Calculated properties

Crystal; System; Method; Remark; Result
wurtzite-type AlN containing 4.17 at.% substitutional arsenic on an anion basis; stress-free conditions, Al48N46As2 computational cell, 48 formula units reversing polarization by the lowest-barrier unconstrained path located; HSE06 on r2SCAN+rVV10 geometries; -; calculated Eg (at the transition state) 4.0 eV
top-layer PtSSe (Se-Pt-S from the bottom) over bottom-layer GaS, AbbA CbA stacking; stacking order: bottom → top, anions: uppercase, in-plane lattices: strained to match; optB86b-vdW; not checked against measurements; calculated Eg 1.5 eV
AP-stacked heterobilayer of GaSe-structured AlS over HfS2 with the AbC AccA stacking sequence; stacking order: bottom → top, anions: uppercase, in-plane lattices: strained to match; r2SCAN+rVV10; not checked against measurements; calculated Eg 1.2 eV
zinc blende AlN co-doped with 12.5% Ga and 12.5% Gd on the cation sites; fully relaxed Al36Ga6Gd6N48 supercell, one special quasi-random structure; HSE06 on r2SCAN+rVV10 geometries; "this method missed its lab check; 4f levels left out"; calculated Eg (counting any defect levels) 4.1 eV